First-principles data

Crystal; Space group; System; Theory; Remark; Result
a-In–Ga–Zn–O with cation ratio In:Ga:Zn = 10:1:1; -; "O atom (bonded to 3 In; 3.09 Å from the defect) at an O vacancy holding one H (charge -1; as H on metal; the missing O was bonded to 3 In and 1 Zn; nearest metals In at 2.1 Å, In at 2.1 Å, Zn at 2.2 Å, In at 2.6 Å and Zn at 3.7 Å)"; r2SCAN meta-GGA; "not checked against measurements; a learned potential made the glass; it may ionize in a larger cell; metals trap two of the electrons, and in HSE06 such forms are almost never as stable as charge +1; without the cell's charged background, about 0.2 eV higher per unit of positive charge; with the core hole its sign may differ"; "initial-state O 1s binding-energy shift (relative to its element's mean in the defect-free film) -0.55 eV; initial-state O 1s binding-energy shift (relative to the same atom without the defect) -0.09 eV"
reaction Rh(MeCp)(chd)* + O* → Rh(MeCp)* + cyclo[CH(O)CHCH2CH2CHCH]* on Rh(100); -; chd: 1,3-cyclohexadiene; harmonic transition-state theory on rev-vdW-DF2; "this method missed its lab check on barriers; a ligand is bound by another atom than usual; an adsorbate's ring lies on the surface, and has nearly left its metal; the path may rise further; only an estimate, as no saddle converged"; log10 of the backward rate constant in s⁻¹ (300 °C, per site at unit coverages) -10.8
hexagonal Sc2Al; #194; site-exchange disorder, chemical long-range order 0.01 on a scale from 0 for random to 1 for ordered; DFT (PBEsol); "the lattice partly rebuilt itself on relaxing; a cell changed shape, which a film might not allow"; "density 3.08 g/cm³; volume change from the perfect crystal with as many sites (uncertain by 0.5 points or more) 1.7 %"
nitrided SiO2 on the (11-20) face of 4H-SiC; -; "Si atom (bonded to 1 O at 1.61 Å, 2 N at 1.72 to 1.87 Å and 1 C at 1.86 Å; 2.0 Å from the defect's centre; 0.7 Å into the 4H-SiC from the interface) at interstitial H (charge +1; 1.9 Å into the 4H-SiC from the interface) in a stack"; HSE06 ΔSCF; "atoms' shifts narrowly missed their lab check; one small model of the interface; the frozen core made Si's shifts 12% too large in test molecules"; core-level Si 2p binding-energy shift (relative to the same atom without the defect) 1.16 eV